First-principles data

Calculations on Nb3LaO6 (P6_3/mcm) with r²SCAN, with faces that a learned potential relaxed and DFT didn't yield a formation energy of a 5 nm particle, from slabs that a learned potential relaxed and DFT didn't of -2.777 eV per atom.
Calculations on Sm3Ni4Si4I (I-4m2) with r²SCAN, with faces that a learned potential relaxed and DFT didn't yield a formation energy of a 5 nm particle, from slabs that a learned potential relaxed and DFT didn't of -0.736 eV per atom.